Formula	Symmetry	Theory	Result
manganic oxide (Mn₂O₃)	R3̄, #148	r2SCAN+U	n-type DOS effective mass 1.8 m0; effective density of states in the conduction band at 300 K 6.1e+19 per cm³; separation between the lowest conduction band and the next one of the same spin 0.00 eV; exchange splitting between the conduction band minima of the two spin channels 1.77 eV; effective mass of holes 1.8 m0; m_dh* 1.7 m0
potassium dicyanamide (KC₂N₃)	P2₁/c, #14	r2SCAN	n-type DOS effective mass 9.2 m0; effective density of states in the conduction band at 300 K 7e+20 per cm³; energy separation between the two lowest conduction bands 0.00 eV; effective mass of holes 18 m0; m_dh* 11 m0; VB effective density of states at 300 K 9.2e+20 per cm³